{"compound": "monoclinic Fe2Ni8PdPt", "space_group": "P2/m", "system": "(001) plane strained biaxially by +3%, remaining dimensions unchanged", "method": "PET-OMat-S (machine-learned potential)", "strain energy [meV atom⁻¹]": 26.29, "average in-plane stress (σxx + σyy)/2 (tensile > 0) [GPa]": 11.24}
{"compound": "tetragonal C3Si2Ti", "space_group": "I-4m2", "system": "biaxially strained by -2% in the (001) plane", "method": "r²SCAN", "strain energy [meV atom⁻¹]": 10.60, "average in-plane stress (σxx + σyy)/2 (tensile > 0) [GPa]": -7.756}
{"compound": "trigonal Ba3Nb2O9Sr", "space_group": "P-3m1", "system": "biaxially strained by +3% in the (0001) plane", "method": "GGA-PBE", "remark": "doubtful", "strain energy [meV atom⁻¹]": 15.08}
{"compound": "monoclinic As2In4NP", "space_group": "Cm", "system": "biaxially strained by +1% in the (001) plane", "method": "GGA-PBE", "strain energy [meV atom⁻¹]": 1.429, "average in-plane stress (σxx + σyy)/2 (tensile > 0) [GPa]": 0.916}
{"compound": "tetragonal MgSe4SnZn", "space_group": "I-4", "system": "+0.75% shear deformation between [001] and [100]", "method": "PET-MAD-S 1.6 (machine-learned potential)", "strain energy [meV atom⁻¹]": 0.137, "shear stress component [GPa]": 0.210}
{"compound": "cubic perovskite CdCsF3", "space_group": "Pm-3m", "system": "biaxially strained by -0.8% in the (001) plane", "method": "GGA-PBE", "strain energy [meV atom⁻¹]": 1.188, "average in-plane stress (σxx + σyy)/2 (tensile > 0) [GPa]": -0.871}
{"compound": "cubic NSc", "system": "biaxially strained by +2.4% in the (001) plane", "method": "PW91", "strain energy [meV atom⁻¹]": 16.18, "average in-plane stress (σxx + σyy)/2 (tensile > 0) [GPa]": 8.990}
{"compound": "NbBi", "space_group": "I41md", "system": "+1.6% biaxial strain in the (001) plane, other dimensions held", "method": "PET-MAD-S 1.6 (machine-learned potential)", "strain energy [meV atom⁻¹]": 11.41, "average in-plane stress (σxx + σyy)/2 (tensile > 0) [GPa]": 4.680}
{"compound": "Pd2NiPtGe4", "space_group": "Pm", "system": "-1.6% biaxial strain in the (001) plane", "method": "SevenNet-0 (machine-learned potential)", "strain energy [meV atom⁻¹]": 2.841, "average in-plane stress (σxx + σyy)/2 (tensile > 0) [GPa]": -1.829}
{"compound": "hexagonal HINi", "space_group": "P63/mmc", "system": "uniaxially strained by -1.5% along [0001]", "method": "PET-OMAD-S (machine-learned potential)", "strain energy [meV atom⁻¹]": 1.726, "applied uniaxial stress (σ > 0 for tension) [GPa]": -2.217}
{"compound": "orthorhombic O4TiZr", "space_group": "Cmmm", "system": "(001) plane strained biaxially by +1%, remaining dimensions unchanged", "method": "PET-OMAD-S (machine-learned potential)", "strain energy [meV atom⁻¹]": 3.033, "average in-plane stress (σxx + σyy)/2 (tensile > 0) [GPa]": 4.146}
{"compound": "tetragonal GaO6Pb2Sb", "space_group": "P4/mmm", "system": "(100) plane strained biaxially by +2%, remaining dimensions unchanged", "method": "PET-OMAD-S (machine-learned potential)", "strain energy [meV atom⁻¹]": 10.38, "average in-plane stress (σxx + σyy)/2 (tensile > 0) [GPa]": 6.235}
{"compound": "Ge7Si", "space_group": "C2/m", "system": "-0.5% biaxial strain in the (001) plane", "method": "LDA", "strain energy [meV atom⁻¹]": 0.608, "average in-plane stress (σxx + σyy)/2 (tensile > 0) [GPa]": -0.914}
{"compound": "rutile-type O2Si", "system": "uniaxially strained by -3.6% along [110]", "method": "LDA", "strain energy [meV atom⁻¹]": 21.15, "applied uniaxial stress (σ > 0 for tension) [GPa]": -25.75}
{"compound": "BiBr4Li", "system": "nanosheet, under an in-plane biaxial strain of -0.5%", "method": "PET-OMAD-S (machine-learned potential)", "strain energy [meV atom⁻¹]": 0.172, "mean normal membrane stress (tension positive) [N/m]": -0.121}
{"compound": "rhombohedral CoMgO6Ti2", "space_group": "R3", "system": "+3.6% [1-100] uniaxial strain, lateral dimensions fixed", "method": "rigid-ion Morse (force field)", "strain energy [meV atom⁻¹]": 12.65, "applied uniaxial stress (σ > 0 for tension) [GPa]": 10.22}